r2SCAN meta-GGA gives substitutional indium on the zirconium site in C2 Si1 Zr1 (space group P3m1) (site fraction 1/9) a lattice constant a of 3.334 Å, a lattice constant c of 5.530 Å, a mean distance from the doped site to its 4 nearest neighbours of 2.196 Å and a change in volume per atom of -0.380 %. WC gives Fe2 Zn20 Zr1 (space group Fd-3m) a density of states within about 0.4 eV of the Fermi level of 0.305 states/eV per atom.